Calculated properties

When AgPdRhF6 [P42nm] is calculated with DFT-r2SCAN, the occupation n_2p per F atom is 5.6 and the occupied F 2p band center relative to the valence band maximum is -4.97 eV.
When KMnCl$_3$·2H$_2$O [#2] is calculated with r²SCAN+U, the single-crystal elastic constant C44 is 6.1 GPa, the single-crystal elastic constant C55 is 8.0 GPa, the single-crystal elastic constant C66 is 7.3 GPa, the single-crystal elastic constant C14 is 1.6 GPa, the single-crystal elastic constant C15 is 0.6 GPa and the single-crystal elastic constant C16 is -1.6 GPa.
When niobium copper silicide (Nb$_4$CuSi) [#124] is calculated with DFT-r2SCAN, the reflectance at a wavelength of 450 nm is 54 %, the reflectance at a wavelength of 550 nm is 59 %, the reflectance at a wavelength of 633 nm is 60 % and the reflectance at a wavelength of 650 nm is 59 %.
We ran r²SCAN+rVV10 on C7H15B10CoS2 [P-1] and found that its [11$\bar{1}$]-direction electron mass is 34 m_e.
We ran DFT-r2SCAN on the Ta-Mn-Ir-Pt compound TaMnIrPt [#47] and found that its electronic density of states N(E$_F$) with SO coupling is 0.52 per eV per atom and its cohesive energy with SOC is 6.18 eV atom⁻¹.
When the Ca-Mg-In compound Ca$_5$Mg$_4$In [#123] is calculated with DFT-r2SCAN, the L* is 82, the CIELAB red-green coordinate a* is 1, the color parameter b* is 2 and the CIELAB chroma C* is 2.
When the Ti-In-Sn compound Ti$_6$InSn [#38] is calculated with DFT-r2SCAN, the average Bader volume of Ti is 14.9 Å³, the average Bader volume of In is 26.9 Å³ and the average Bader volume of Sn is 28.8 Å³.
When the Ba-Sr-Pd compound BaSr$_3$Pd [#31] is calculated with r²SCAN+rVV10, the product of resistivity and electron mean free path along the least favourable axis is 70.4 ×10⁻¹⁶ Ω m² and the current spin polarization is -29 %.
We ran DFT-r2SCAN on AgPoF$_6$ [#225] and found that its unscreened plasma frequency is 2.50 eV, its root mean square (RMS) electron velocity on the Fermi surface is 5.32 ×10⁵ m/s and its product of resistivity and mean free path is 41.8 ×10⁻¹⁶ Ω m².
We ran DFT-r2SCAN on Rh4SnSb [Cmcm] and found that its theoretical E$_g$ (with SOC) is 0.00 eV.
We ran DFT-r2SCAN on cesium potassium mercury oxide (CsKHgO$_2$) [#107] and found that its electron DOS effective mass is 3.2 m_e, its N$_c$ at room temperature is 1.5e+20 cm^-3, its gap to the next-higher conduction band is 1.57 eV, its hole effective mass is 1.9 m_e, its density-of-states mass m$_d$* for holes is 4.8 m_e and its VB effective density of states at room temperature is 2.6e+20 cm^-3.
When calcium iridium phosphide (Ca$_2$Ir$_2$P) [#15] is calculated with DFT-r2SCAN (remark: metallic, and in good metals electrons carry most of the heat), the B/G is 2.52, the longitudinal elastic wave velocity (v$_l$) is 4.30 km/s, the transverse elastic wave velocity v$_t$ is 2.19 km/s, the average sound velocity is 2.46 km/s, the Θ$_D$ is 270 K and the minimum lattice thermal conductivity is 0.66 W/m-K.
When magnesium zirconium titanium carbide (MgZr$_2$TiC) [#123] is calculated with DFT-r2SCAN, the nearest-neighbour bond length d(Ti–C) is 2.13 angstrom, the nearest-neighbour bond length d(Zr–C) is 2.30 angstrom and the nearest-neighbour bond length d(Mg–Zr) is 3.14 angstrom.
When La$_4$GaSbN [#63] is calculated with r²SCAN+rVV10, the unscreened plasma frequency is 2.00 eV, the root mean square (RMS) electron velocity on the Fermi surface is 2.51 ×10⁵ m/s, the product of resistivity and mean free path is 33.3 ×10⁻¹⁶ Ω m², the ω$_p$,min is 1.89 eV, the largest principal plasma frequency is 2.16 eV and the ρλ product along the best axis is 28.2 ×10⁻¹⁶ Ω m².
When the La-Ru-Rh-Ir compound La$_8$RuRh$_2$Ir [#10] is calculated with DFT-r2SCAN, the theoretical E$_g$ (with SOC) is 0.00 eV.
We ran r²SCAN+rVV10 on Sr$_2$GaGeP [#11] and found that its effective mass of electrons is 0.48 m_e.
When CsPBr$_3$ [#2] is calculated with r²SCAN+rVV10, the hole effective mass at 8° from the c* axis is 0.49 m_e, the hole mass m$_h$ at 8° off the b-axis is 3.1 m_e and the hole effective mass m$_h$* at 3° from [100] is 3.8 m_e.
We ran DFT-r2SCAN on scandium zinc phosphide (ScZn$_3$P$_3$) [#194] and found that its ab-plane hole mass is 0.31 m_e and its m$_h$* (∥ c) is 0.73 m_e.
We ran DFT-r2SCAN on lithium beryllium chloride (Li$_2$BeCl$_4$) [#62] and found that its modulus of elasticity in shear is 15.9 GPa, its Young's modulus E is 39.7 GPa, its negative ratio of transverse to axial strain is 0.25, its mass density is 2.07 g cm⁻³, its hydrostatic bulk modulus is 25.9 GPa and its universal anisotropy is 0.32.
When rutile SnO2 [P42/mnm] is calculated with DFT-r2SCAN, the energy separation between the two highest valence bands is 0.63 eV.
We ran r²SCAN+rVV10 on Y$_4$N$_2$Te$_3$ [#12] and found that its electron effective mass along [010] is 0.20 m_e, its electron m* at 6° relative to [10$\bar{1}$] is 0.63 m_e and its electron effective mass m$_e$* at 27° from the (001) normal is 5.2 m_e.
When MgPtTeO$_6$ [#163] is calculated with DFT-r2SCAN, the electron DOS effective mass is 4.3 m_e, the N$_c$ at room temperature is 2.3e+20 cm^-3, the gap to the next-higher conduction band is 0.17 eV, the hole effective mass is 3.3 m_e, the density-of-states mass m$_d$* for holes is 11 m_e and the VB effective density of states at room temperature is 9.5e+20 cm^-3.
When potassium titanium tantalum oxide (KTiTaO$_5$) [#62] is calculated with DFT-r2SCAN, the average Bader volume of K is 20.3 Å³, the average Bader volume of Ti is 7.1 Å³, the average Bader volume of Ta is 9.5 Å³ and the average Bader volume of O is 15.1 Å³.
We ran DFT-r2SCAN on vanadium gallium germanide (V$_{12}$GaGe$_3$) [#47] and found that its unscreened plasma frequency is 3.03 eV, its root mean square (RMS) electron velocity on the Fermi surface is 1.98 ×10⁵ m/s, its product of resistivity and mean free path is 11.5 ×10⁻¹⁶ Ω m², its ω$_p$,min is 2.99 eV, its largest principal plasma frequency is 3.05 eV and its ρλ product along the best axis is 11.3 ×10⁻¹⁶ Ω m².